First-principles data

1. the reaction AlH(N(CH3)2)* → AlH* + N(CH3)2* on Mo(110): harmonic transition-state theory on optB88-vdW//rev-vdW-DF2 (remark: the same calculation in rev-vdW-DF2 missed its lab check on barriers; a bond is so stretched that an adsorbate may be little more than its pieces; the barrier may be far too high, as the path may not begin at the reactant's lowest pose) log10(k_1/s⁻¹), forward step, T = 200 °C 7.2, log10(k_1/s⁻¹), forward step, T = 300 °C 8.2, log10(k_1/s⁻¹), forward step, T = 400 °C 9.0